compound & symmetry & case & theory & result \\
\hline
MgAuSe2O6 & P-1 & neutral point defect V_{O} (2-fold site), 30-atom simulation cell & r²SCAN & mean outward relaxation of the nearest neighbours around the defect -0.341 Å; largest displacement of a host atom 0.599 Å \\
DyAu2Al2 & P4/nmm & - & PET-OMat-S (machine-learned potential) & cell volume per atom 19.8 Å^3/atom \\